DFT results

r2SCAN+rVV10//rev-vdW-DF2 run on reaction Ru(C6H6)(chd)* → Ru(cyclo[CH2CHCHCHCHCH])(C6H6)* + H* on Ru(10-15) precovered with 5.9 O per nm², 1.69 nm² cell, chd: 1,3-cyclohexadiene (remark: the same calculation in rev-vdW-DF2 missed its lab check on clean surfaces' barriers; the barrier may be far too high, as the path may not begin at the reactant's lowest pose; the layer rearranges into a higher form than its reference, and a lower one may exist; the search may have missed a lower arrangement of the layer; the barrier may be too low, as DFT didn't follow the whole path; the clean surface's value is doubtful) finished: change in transition-state energy from the clean surface, with both energies relative to the gas = 1.24 eV
optB88-vdW//rev-vdW-DF2 run on the reaction SiH(CH3)3* → Si(CH3)3* + H* on Mo(110) precovered with 10.7 Si per nm², 1.12 nm² cell (remark: the same calculation in rev-vdW-DF2 missed its lab check on clean surfaces' barriers; the clean surface's value is doubtful) finished: change in transition-state energy from the clean surface, with both energies relative to the gas = -0.04 eV
rev-vdW-DF2 run on reaction Rh(C2H4)2(acac)* → Rh(CH3C(O)CHC(CH2)O)(C2H4)2* + H* on Rh(211) precovered with 11.2 B per nm², 1.78 nm² cell, acac: acetylacetonate (remark: this method missed its lab check on clean surfaces' barriers; it binds differently on the clean surface) finished: change in transition-state energy from the clean surface, with both energies relative to the gas = 0.35 eV
optB88-vdW//rev-vdW-DF2 run on HCOOH* dissociation to HCO* + OH* on Ir(111) with 1.9 acac/nm² preadsorbed, 1.61 nm² cell, acac: acetylacetonate (remark: the same calculation in rev-vdW-DF2 missed its lab check on clean surfaces' barriers; the clean surface's cell may differ in width) finished: change in transition-state energy from the clean surface, with both energies relative to the gas = -0.16 eV
RPBE//rev-vdW-DF2 run on the reaction Co(Me-amd)2* → Co(CH3NC(CH2)NCH3)(Me-amd)* + H* on Si-terminated CoSi2(111) precovered with 6.1 Co per nm², 1.49 nm² cell, Me-amd: N,N'-dimethylacetamidinate (remark: the program warned about an electronic state; the clean surface was searched harder than the layer; it binds differently on the clean surface) finished: change in transition-state energy from the clean surface, with both energies relative to the gas = 0.25 eV